ThCr2Si2-type BaRu2As2 (space group I4/mmm), (101) surface, 7.8 Å film
functional: DFT-PBEsol
electronic DOS in a window of about ±0.2 eV centered on the Fermi energy: 0.962 states/eV per atom

orthorhombic ytterbium magnesium germanide (YbMgGe) (space group Pnma), (100)-oriented surface, slab thickness = 3.6 Å
functional: DFT-PBEsol
surface energy σ: 0.97 J/m²

trigonal Hf5S2Se6Te2 (space group P3m1), arsenic substituting for tellurium (As_Te) (site 1 of 2), 1/6 substitution
functional: HSE12s
electronic DOS in a window of about ±0.4 eV centered on the Fermi energy: 0.086 states/eV per atom

Cd7HgSe7Te (space group P3m1)
functional: DFT (LDA)
formation energy from the elements: -0.47 eV per atom

hexagonal intermetallic TaIrAl(10-10) surface (space group P-62m), slab thickness = 12.8 Å
functional: DFT (r2SCAN)
electron work function: 4.54 eV

zinc-blende mercury selenide (space group F-43m), cobalt substituting for mercury (Co_Hg), with 6.25% cobalt
functional: r²SCAN+rVV10
total spin magnetic moment of the cell: 2.926 μ_B
largest on-site spin moment: 2.368 μ_B

monoclinic magnesium cadmium zinc selenide (MgCdZn2Se4) (space group Cm)
functional: DFT (LDA)
CBM effective mass: 0.08 m₀

monoclinic Pb7SSe4Te2 (space group C2/m), neutral hydrogen at an interstitial site (H_i), 42-atom supercell
functional: DFT (r2SCAN)
greatest distance moved by any host atom: 0.281 Å

monoclinic intermetallic Nb4Pt(100) surface (space group C2/m), slab thickness = 13.2 Å
functional: DFT-PBEsol
electronic DOS in a window of about ±0.2 eV centered on the Fermi energy: 1.040 states/eV per atom

CrRh3 (space group Pm-3m), (311) surface, 5.6 Å film
functional: DFT-PBEsol
average nearest-neighbor distance ⟨dNN⟩: 2.522 Å
distance between the top and bottom atomic planes of the slab: 4.381 Å
shortest interatomic contact: 2.473 Å

monoclinic calcium zinc arsenide (CaZnAs) (space group C2/m)
functional: r²SCAN+rVV10
CBM effective mass: 0.39 m₀

chalcopyrite copper indium telluride
functional: DD-PBE0
theoretical maximum bandgap in the neighbourhood of the Fermi energy: 0.657 eV
theoretical highest occupied to lowest unoccupied eigenvalue gap: 0.657 eV
experiment: band gap 0.95 eV (chalcopyrite, 298 K)

tetragonal strontium gallium oxide (Sr3Ga2O6) (space group I4/mmm), (101)-oriented surface, slab thickness = 3.8 Å
functional: vdW-DF2
IP: 5.25 eV

PbZrO3 (space group R3c)
functional: DFT (r2SCAN)
remark: doubtful: two programs disagree under PBEsol
elastic stiffness constant C11: 206.4 GPa
elastic stiffness constant C12: 78.18 GPa
elastic stiffness constant C33: 140.8 GPa
Poisson's ratio (Voigt–Reuss–Hill average): 0.252
longitudinal acoustic velocity (polycrystalline average): 4.600 km s⁻¹

orthorhombic intermetallic MgNiIn (space group Pnma)
functional: SevenNet-l3i5 (machine-learned potential)
compression modulus: 67 GPa

Mg2RhIn3 (space group Pmma), neutral Mg-on-In antisite (8-fold site), 24-atom cell
functional: rev-vdW-DF2
electronic DOS in a window of about ±0.4 eV centered on the Fermi energy: 0.388 states/eV per atom

In4Ga3P6As (space group Cm), neutral In vacancy (site 2 of 4), 42-atom cell
functional: OFR2
largest on-site spin moment: 0.167 μ_B

orthorhombic intermetallic Fe2Rh2Pt5 (space group Fmmm)
functional: BEEF-vdW
remark: doubtful: it includes the strain energy of another functional's geometry
formation energy from the elements: -0.13 eV per atom

rhombohedral cadmium zinc oxide (CdZnO2) (space group R3m), neutral vacant zinc site (Va_Zn) (site 2 of 2), 32-atom supercell
functional: DFT (r2SCAN)
theoretical maximum bandgap in the neighbourhood of the Fermi energy: 0.371 eV
theoretical highest occupied to lowest unoccupied eigenvalue gap: 0.000 eV

cubic sodium chromium fluoride (NaCrF6) (space group Fm-3m), strontium substituting for sodium (Sr_Na), 1/4 substitution
functional: DFT (r2SCAN)
cell parameter a: 8.270 Å
average distance from the dopant site to its 6 nearest neighbors: 2.334 Å
volume change per atom: 7.885 %

monoclinic intermetallic Sc2Pt2Ga3Al (space group Cm)
functional: SevenNet-0 (machine-learned potential)
isotropic shear modulus μ (Hill approximation): 19.88 GPa
E_VRH: 56.22 GPa
Poisson's ratio (Voigt–Reuss–Hill average): 0.414
longitudinal acoustic velocity (polycrystalline average): 3.983 km s⁻¹
isotropic aggregate VS: 1.523 km s⁻¹
Debye temperature ΘD from the average sound velocity: 198.7 K

orthorhombic intermetallic Rb4Al5In (space group Imm2)
functional: hybrid DFT (HSE06)
formation energy from the elements: 0.00 eV per atom

trigonal zirconium titanium platinum silicide (ZrTi2Pt3Si3) (space group P3m1)
functional: TM
remark: doubtful: it includes the strain energy of another functional's geometry
formation energy from the elements: -0.91 eV per atom

orthorhombic Sc3Fe4Ge2Si2 (space group Immm), neutral scandium-on-germanium antisite (Sc_Ge), 33-atom cell, chemical potentials of the pure elements
functional: hybrid DFT (HSE06)
remark: not the ground state; doubtful: it includes the strain energy of another functional's geometry
formation energy E_f: 2.90 eV

cubic intermetallic Ti3MnCo4 (space group Im-3m)
functional: PBEsol+DMFT
largest screened d-shell local moment in the paramagnetic phase: 3.481 μ_B
largest instantaneous d-shell magnetic moment: 3.655 μ_B

Sc2RuNi (space group Fm-3m), (110) surface, 4.4 Å film
functional: DFT-PBEsol
remark: doubtful
electronic DOS in a window of about ±0.2 eV centered on the Fermi energy: 0.682 states/eV per atom

tetragonal titanium vanadium oxide (Ti2VO6) (space group P42/mnm)
functional: vdW-DF2
largest on-site spin moment: 0.836 μ_B

TiTaCo2Al4 (space group P4mm)
functional: HISS
electronic DOS in a window of about ±0.4 eV centered on the Fermi energy: 0.372 states/eV per atom

monoclinic yttrium nickel fluoride (Y2NiF8) (space group C2/m), (110)-oriented surface, slab thickness = 11.0 Å
functional: DFT (r2SCAN)
IP: 5.58 eV

intermetallic WMoPt4, (110)-oriented slab, around 8 angstroms thick, outermost molybdenum swapped out for iron
functional: hybrid DFT (HSE06)
total magnetic moment per atom: 0.31 Bohr magnetons per atom

tetragonal dysprosium copper silicide (DyCu2Si2) (space group I4/mmm), (100)-oriented surface, slab thickness = 3.9 Å
functional: PBEsol+SOC
electronic DOS in a window of about ±0.2 eV centered on the Fermi energy: 1.847 states/eV per atom
largest on-site spin moment: 4.462 μ_B
largest single-atom μ_orb (magnitude): 3.360 μ_B

tetragonal uranium diarsenide (space group P4/nmm)
functional: DFT-PBEsol
theoretical band gap: 0.00 eV
experiment: band gap 0 eV (a metal, no gap)